Simulation summary

We ran r²SCAN ΔSCF on r²SCAN+rVV10 geometries on a surface O atom (bonded to H and Si, and to Hf of the adsorbate; level with the adsorbate-free surface's top heavy atom) beside the adsorbed product of the step O-HfCl(OH)2* + H2O → O-Hf(OH)3* + HCl (earlier: HfCl4 binds at O-H and loses Cl as HCl, then H2O replaces the grafted group's Cl with OH, releasing HCl (twice)) on (101) face of alpha-cristobalite SiO₂ carrying 4.9 hydroxyls per square nanometre as single silanols (surface concentration Γ = 0.61 nm⁻²) (remark: its lab check passed, but had no case like this; the product may have lower forms) and found that its BE(O 1s) relative to E_vac of the surface prior to adsorption (single-line experimental calibration) is 539.69 eV, its XPS chemical shift of O 1s from the substrate component is 1.72 eV, its initial-state component of the O 1s binding energy shift with respect to the substrate line is 1.39 eV and its final-state contribution to the O 1s core-level shift relative to the substrate peak is 0.33 eV. We ran PBEsol ΔSCF on r²SCAN+rVV10 geometries on a surface O atom (bonded to H and 2 Al, and to Mg of the adsorbate; donating an H bond to O; 1.3 Å below the adsorbate-free surface's top heavy atom) beside intact adsorbed MgCp2 on amorphous Al2O3 with 7.2 OH per nm² (coverage 0.90 per nm²) (remark: its lab check passed, but had no case like this; one small patch, and a learned potential made the glass; the surface is metastable, as it has a lower form; partly dissociated, with a bond stretched by over 18%; a bond of the surface opens) and found that its BE(O 1s) relative to E_vac of the surface prior to adsorption (single-line experimental calibration) is 537.30 eV and its XPS chemical shift of O 1s from the substrate component is 1.26 eV. When a surface O atom (bonded to 2 Zr, and to Hf of the adsorbate; 0.3 Å below the adsorbate-free surface's top heavy atom) beside the adsorbed product of the step O-H* + O-Hf(C5H5)(NMe2)2* → (O)2Hf(C5H5)(NMe2)* + HNMe2 (earlier: HfCp(NMe2)3 binds at O-H and loses NMe2 as HNMe2) on hydroxylated monoclinic ZrO2(-111), with 4.5 bridging OH per nm² (coverage 0.75 per nm²) is calculated with PBEsol ΔSCF on r²SCAN+rVV10 geometries (remark: its lab check passed, but had no case like this; the product may have lower forms), the BE(O 1s) relative to E_vac of the surface prior to adsorption (single-line experimental calibration) is 534.87 eV and the XPS chemical shift of O 1s from the substrate component is 0.04 eV. We ran PBEsol ΔSCF on r²SCAN+rVV10 geometries on an O atom (bonded to N, and to Mo of the surface) of intact adsorbed N2O on O(2×1)/Mo(110) with threefold-hollow adsorption at θ_O = 0.5 (surface concentration Γ = 0.89 nm⁻²) (remark: at best metastable, as a reacted form is lower) and found that its E_B(O 1s) (E_F = 0, calibrated to one experimental line) is 531.06 eV. We ran HSE06 ΔSCF on r²SCAN+rVV10 geometries on an O atom (bonded to Mo) of intact adsorbed MoO2Cl2 on pristine surface of amorphous InGaZnO₄ (surface concentration Γ = 0.86 nm⁻²) (remark: its lab check passed, but had no case like this; one small patch, and a learned potential made the glass; partly dissociated, with a bond stretched by over 18%; at best metastable, as a reacted form is lower; less sure, as electrons probably drifted into a level that the hole pulls down) and found that its BE(O 1s) relative to E_vac of the surface prior to adsorption (single-line experimental calibration) is 537.45 eV and its XPS chemical shift of O 1s from the substrate component is 1.41 eV. When a surface O atom (bonded to 2 Hf; 0.4 Å below the surface's top heavy atom; one of 2 alike) of pristine surface of amorphous HfO₂ is calculated with r²SCAN ΔSCF on r²SCAN+rVV10 geometries (remark: its lab check passed, but had no case like this; one small patch, and a learned potential made the glass), the O 1s XPS binding energy on the vacuum scale with single-line experimental calibration is 535.39 eV, the XPS chemical shift of O 1s from the substrate component is -0.21 eV, the initial-state component of the O 1s binding energy shift with respect to the substrate line is -0.38 eV and the final-state contribution to the O 1s core-level shift relative to the substrate peak is 0.17 eV. We ran PBEsol ΔSCF on r²SCAN geometries on an O atom (bonded to 2 Hf at 2.03 to 2.29 Å and 1 Zr at 2.07 Å; 4.4 Å into the orthorhombic Hf0.5Zr0.5O2 from the electrode's outer plane that the polarization points away from) in a stack of Hf₀.₅Zr₀.₅O₂ (orthorhombic) between two W(001) contacts (remark: atoms' shifts narrowly missed their lab check; one small model of the interface; the oxide's binding energies are probably too high) and found that its E_B(O 1s) relative to E_F, calibrated to one measured peak is 530.91 eV. We ran PBEsol ΔSCF on r²SCAN+rVV10 geometries on an O atom (in GaHO; bonded to H and Ga) of the adsorbed product of the step (O)2GaEt* + H2O → (O)2Ga(OH)* + C2H6 (earlier: GaEt3 binds at O-H and loses Et as C2H6, then the grafted group loses Et as C2H6 to another O-H) on hydroxylated β-Ga₂O₃(010) at a terminal OH coverage of 5.8 nm⁻² and a bridging OH coverage of 5.8 nm⁻² (surface concentration Γ = 0.73 nm⁻²) (remark: its lab check passed, but had no case like this; the product may have lower forms) and found that its BE(O 1s) relative to E_vac of the surface prior to adsorption (single-line experimental calibration) is 536.14 eV and its XPS chemical shift of O 1s from the substrate component is 0.37 eV. When an O atom (bonded to 2 H, and to Cu of the surface) of intact adsorbed H2O on clean (111) surface of copper (surface concentration Γ = 1.14 nm⁻²) is calculated with RPBE ΔSCF on r²SCAN+rVV10 geometries, the E_B(O 1s) (E_F = 0, calibrated to one experimental line) is 533.15 eV. We ran RPBE ΔSCF on r²SCAN+rVV10 geometries on an O atom (in OS; bonded to S) of reacted SOCl2 (split into OS (on Rh) and 2 × Cl (on Rh)) on clean (111) surface of rhodium (surface concentration Γ = 1.01 nm⁻²) (remark: other products may be lower) and found that its E_B(O 1s) (E_F = 0, calibrated to one experimental line) is 529.91 eV. We ran r²SCAN ΔSCF on r²SCAN+rVV10 geometries on an O atom (in C2H4O2; bonded to C, and to Si of the surface) of reacted acetic acid (inserted into a surface Si-Si bond) on Si(100)-(2×1) slab with one NH₂ at the same end of every dimer in a row and one H at the opposite end (surface concentration Γ = 0.85 nm⁻²) (remark: other products may be lower) and found that its BE(O 1s) relative to E_vac of the surface prior to adsorption (single-line experimental calibration) is 535.83 eV. When an O atom (bonded to 3 W of the surface) of reacted NO (split into N (on W) and O (on W)) on clean (110) surface of tungsten (surface concentration Γ = 0.88 nm⁻²) is calculated with RPBE ΔSCF on r²SCAN+rVV10 geometries (remark: its lab check passed, but had no case like this; other products may be lower), the E_B(O 1s) (E_F = 0, calibrated to one experimental line) is 530.64 eV. We ran r²SCAN ΔSCF on r²SCAN+rVV10 geometries on an O atom (in C6H15O3Si; bonded to C and Si, and to Al of the surface) of reacted Si(OEt)4 (split into C6H15O3Si (on Al and Ru) and C2H5O (on Al and Ru)) on pristine RuAl(110) (surface concentration Γ = 1.00 nm⁻²) (remark: its lab check passed, but had no case like this; other products may be lower) and found that its E_B(O 1s) (E_F = 0, calibrated to one experimental line) is 532.36 eV. When an O atom (bonded to 3 Al at 1.78 to 1.88 Å; 5.2 Å into the amorphous Al2O3 from the electrode's outer plane) in a stack of amorphous Al2O3 between W(110) electrodes is calculated with PBEsol ΔSCF on r²SCAN geometries (remark: atoms' shifts narrowly missed their lab check; one small model of the interface; the stack has a lower, rebuilt form; the oxide's binding energies are probably too high), the E_B(O 1s) relative to E_F, calibrated to one measured peak is 532.55 eV.